Computed values

DFT-PBEsol predicts that orthorhombic CrMn3Ni2 (Amm2) has a density of 8.875 g/cm³, a mean distance to the nearest neighbour of 2.416 Å, a lattice constant a of 4.002 Å, a lattice constant b of 2.421 Å, a lattice constant c of 12.91 Å and a mean distance from Ni to its 12 nearest neighbours of 2.453 Å.